r2SCAN predicts that cleavage along the (11-20) plane of MoC (P-6m2) (structure type WC, layer spacing d = 1.46 Å at the cleavage plane, two Mo–C-terminated surfaces) has a traction at a rigid opening displacement of 1.05 Å of 43.3 GPa, a traction at a rigid opening displacement of 1.4 Å of 26.6 GPa, a traction at a rigid opening displacement of 1.9 Å of 12.1 GPa, a traction at a rigid opening displacement of 2.6 Å of 4.74 GPa and a traction at a rigid opening displacement of 3.6 Å of 1.33 GPa.
r2SCAN gives cleavage through a sheet of Se on Rh sites in the (111) plane of Rh (Fm-3m) (4.0 Se per nm² or 1 per 4 primitive cells of the plane, neutral cell, cut between atomic planes 2.19 Å apart) (remark: r2SCAN probably overstates the clean faces' magnetism) a traction at a rigid opening displacement of 0.25 Å of 21.9 GPa, a traction at a rigid opening displacement of 0.45 Å of 25.8 GPa, a traction at a rigid opening displacement of 0.65 Å of 24.3 GPa, a traction at a rigid opening displacement of 0.9 Å of 20.2 GPa, a traction at a rigid opening displacement of 1.4 Å of 11.5 GPa and a traction at a rigid opening displacement of 2.2 Å of 3.89 GPa.
r2SCAN gives brittle cleavage along a (100) sheet of Mo solutes occupying Ti lattice sites in TiN (Fm-3m) (1 Mo per 4 primitive 2D cells (2.79 nm⁻²), neutral cell, cleavage plane between layers 2.12 Å apart, both faces expose Ti and N) a traction at a rigid opening displacement of 2.2 Å of 2.70 GPa.
r2SCAN predicts that cleavage along the (001) plane of TiO2 (I4_1/amd) (O-terminated on both sides, anatase, cleavage through a 1.58 Å gap between atomic planes) has a traction at a rigid opening displacement of 1.05 Å of 11.7 GPa, a traction at a rigid opening displacement of 1.4 Å of 6.69 GPa, a traction at a rigid opening displacement of 1.9 Å of 2.88 GPa, a traction at a rigid opening displacement of 2.6 Å of 0.83 GPa and a traction at a rigid opening displacement of 3.6 Å of 0.29 GPa.
r2SCAN gives brittle cleavage along a (10-10) sheet of Al solutes occupying Ta lattice sites in TaN (P-6m2) (WC-type structure, 2.95 Al per nm² or 1 per 4 primitive surface cells, neutral cell, cleaved between planes 1.70 Å apart, N-terminated on one side and Ta-terminated on the other) (remark: r2SCAN probably overstates the clean faces' magnetism) a traction at a rigid opening displacement of 2.2 Å of 3.08 GPa.
r2SCAN predicts that cleavage along the (10-10) plane of Re (P6_3/mmc) (cleaved between atomic layers spaced 1.59 Å apart) (remark: in r2SCAN the structure is unstable, or nearly so, even before it's strained) has a traction at a rigid opening displacement of 0.15 Å of 26.7 GPa, a traction at a rigid opening displacement of 0.3 Å of 39.3 GPa, a traction at a rigid opening displacement of 0.45 Å of 42.0 GPa, a traction at a rigid opening displacement of 0.5 Å of 42.0 GPa, a traction at a rigid opening displacement of 0.6 Å of 41.6 GPa and a traction at a rigid opening displacement of 0.8 Å of 37.3 GPa.